With r2SCAN+rVV10, we obtain for Rb<sub>2</sub>U<sub>2</sub>ZrS<sub>6</sub> (C2/m, no. 12) an average volume per atom of 28.8 Å³ per atom.